{"formula": "CoIrAl5", "sg": "Cm", "xc": "DFT (PBEsol)", "crystallographic density D_x [g cm⁻³]": 6.505, "average nearest-neighbor distance [Å]": 2.517, "cell parameter a [Å]": 8.701, "lattice parameter b [Å]": 2.838, "unit cell dimension c [Å]": 7.996, "angle β between the conventional lattice vectors a and c [deg]": 93.25}
{"formula": "orthorhombic HfW₂NbC₄", "sg": "#25", "xc": "MACE-MPA-0 (machine-learned potential)", "ΔE_f [eV per atom]": -0.18}
{"formula": "trigonal Zn₃SSeTe", "sg": "#156", "xc": "PET-MAD-S 1.6 (machine-learned potential)", "volume [A^3/atom]": 23.5}
{"formula": "monoclinic FePTe₃", "sg": "#12", "xc": "rev-vdW-DF2", "ΔE_f [eV per atom]": -0.02}